Calculated properties

Q: What does PET-MAD-S 1.6 (machine-learned potential) give for α-Ti (P63/mmc) (-1.2% biaxial strain in the (10-10) plane)?
A: The lowest zone-centre optic mode frequency (negative when imaginary) is 110.3 1/cm.

Task: estimate the EAM (force field) result for Al3Cu2 (P-3m1) (+2% [11-20] uniaxial strain).
Answer: lowest zone-centre optic mode frequency (negative when imaginary) 176.3 1/cm

Q: What does PBEsol give for InRhRuTi (F-43m)?
A: The lowest zone-centre optic mode frequency (negative when imaginary) is 203.9 1/cm.

Q: What does PET-OMat-S (machine-learned potential) give for Ge4C (R3m) (under biaxial strain of +3% in the (0001) plane)?
A: The lowest zone-centre optic mode frequency (negative when imaginary) is 49.23 1/cm.

Q: What does SevenNet-l3i5 (machine-learned potential) give for AlGaPdNi (F-43m)?
A: The lowest zone-centre optic mode frequency (negative when imaginary) is 115.4 1/cm.

Q: What does HSE06+D3 give for CuI (P-3m1)?
A: The lowest zone-centre optic mode frequency (negative when imaginary) is 25.75 1/cm.

Q: What does PBEsol give for α′-InAg3 (Pm-3m) (+1% [111] uniaxial strain) (remark: doubtful: the k-mesh, or the interpolation on it, may be too coarse)?
A: The lowest zone-centre optic mode frequency (negative when imaginary) is 96.02 1/cm.

Task: estimate the r²SCAN result for AlAgMg2Se4 (I-42m).
Answer: lowest zone-centre optic mode frequency (negative when imaginary) 47.53 1/cm, average electronic part of the relative permittivity 5.044, direction-averaged n(0) 2.246 and refractive index difference ne − no -0.056

Q: What does BEEF-vdW give for TaNi2Al (Fm-3m)?
A: The lowest zone-centre optic mode frequency (negative when imaginary) is 135.9 1/cm.

Task: estimate the r²SCAN result for InCaO2Br (C2/m).
Answer: lowest zone-centre optic mode frequency (negative when imaginary) 57.66 1/cm

Task: estimate the PBEsol result for TaW2Mo (Imm2) (remark: doubtful: differences from other cells or methods may come from unequal k-meshes, smearings or other settings).
Answer: lowest zone-centre optic mode frequency (negative when imaginary) 151.3 1/cm

Task: estimate the r2SCAN+D3(BJ) result for Ba2MgCl6 (P-62m).
Answer: lowest zone-centre optic mode frequency (negative when imaginary) 48.03 1/cm, average electronic part of the relative permittivity 3.293, direction-averaged n(0) 1.815 and refractive index difference ne − no -0.028
As measured, Ba2MgCl6 (phase not stated) has a refractive index of 1.718 (at 589 nm, least principal value).